GdCu$_{2}$Si$_{2}$ [I4/mmm], (100) facet, 5.9 Å thick layer by r2SCAN (remark: doubtful: it includes the strain energy of another functional's geometry) -> specific surface energy 1.73 J m-2
CsCuSe [Cmcm], (100) facet, 5.4 Å thick layer by HSE06 -> specific surface energy 0.17 J m-2
TaNiCu [P-6m2], (11-20) surface, 10.3 Å film by LDA (remark: doubtful: it includes the strain energy of another functional's geometry) -> specific surface energy 2.88 J m-2
MgNb2S4 [Pnnm], (100) surface, 14.3 Å film by MACE-MPA-0 (machine-learned potential) -> specific surface energy 1.23 J m-2
Mo$_{3}$CoNi$_{2}$Si$_{3}$ [Imm2], (010) facet, 6.1 Å thick layer by r2SCAN -> specific surface energy 1.98 J m-2
Ti$_{2}$TaW$_{2}$Mo$_{4}$ [C2/m], (001) facet, 20.1 Å thick layer by r2SCAN+SOC (remark: doubtful: it includes the strain energy of another functional's geometry) -> specific surface energy 2.68 J m-2
SrH4N2 [I41/amd], (110) surface, 9.6 Å film by SevenNet-0 (machine-learned potential) -> specific surface energy 0.24 J m-2
BaSrPdAl [R3m], (11-20) surface, 6.6 Å film by PBEsol -> specific surface energy 0.64 J m-2
magnesium silicide [P4/nmm], (100) facet, 10.3 Å thick layer by sX-LDA (remark: doubtful: it includes the strain energy of another functional's geometry) -> specific surface energy 0.86 J m-2
IrIn2 [I4/mcm], (101) surface, 10.7 Å film by r2SCAN -> specific surface energy 0.82 J m-2
CaAg$_{2}$GeF$_{8}$ [Cmmm], (010) facet, 11.4 Å thick layer by r2SCAN+SOC (remark: doubtful: it includes the strain energy of another functional's geometry) -> specific surface energy 0.11 J m-2
Sn$_{4}$SbP$_{2}$ [R$\bar{3}$m], (11$\bar{2}$0) facet, 10.2 Å thick layer by LDA (remark: doubtful: it includes the strain energy of another functional's geometry) -> specific surface energy 0.64 J m-2
HfTiMoNi [F$\bar{4}$3m], (110) facet, 8.8 Å thick layer by MACE-MPA-0 (machine-learned potential) -> specific surface energy 1.94 J m-2
Au2AgZn4 [R-3m], (10-11) surface, 11.1 Å film by HSEsol (remark: doubtful: it includes the strain energy of another functional's geometry) -> specific surface energy 1.17 J m-2
In$_{3}$Se$_{2}$S$_{2}$ [C2/m], (110) facet, 3.7 Å thick layer by PBEsol+D3(BJ) (remark: doubtful: it includes the strain energy of another functional's geometry) -> specific surface energy 0.64 J m-2
Mn$_{2}$Co$_{3}$Ge [P$\bar{3}$m1], (10$\bar{1}$0) facet, 6.9 Å thick layer by HSE06 (remark: doubtful: it includes the strain energy of another functional's geometry) -> specific surface energy 1.95 J m-2